| crystal | case | theory | remark | upper edge of the ALD window within the scanned range of 50 to 400 °C [°C] |
|---|---|---|---|---|
| thermal ALD of Ru on Ru(0001) using RuCl4 and Si2H6 | doses: 10 Pa for 2 s then 100 Pa for 10 s, with 5 s purges | a mean-field microkinetic model on r2SCAN+rVV10//rev-vdW-DF2 (worse than guessing on published processes) | this model missed its lab check; some by-products' volatility is assumed; the precursor may be bound too weakly, as this method favours another spin; near this end, the outcome rests on a by-product's vapour pressure, which is very unsure | 400 |